According to DFT (PBEsol), BLiSe₄Si (space group I4̄, tetragonal) has a mass density of 4.014 g/cc, a ⟨dNN⟩ of 2.167 Å, an a-axis lattice constant of 5.776 Å, a cell parameter along the c axis of 8.969 Å and a ⟨d⟩ from the Se site to its 2 NNs of 2.183 Å.

At the DFT-LDA level, B₃InSb₄ (space group R3m, rhombohedral) shows a mass density of 6.324 g/cc, a ⟨dNN⟩ of 2.321 Å, an a-axis lattice constant of 3.586 Å, a cell parameter along the c axis of 44.88 Å and a ⟨d⟩ from the B site to its 4 NNs of 2.223 Å.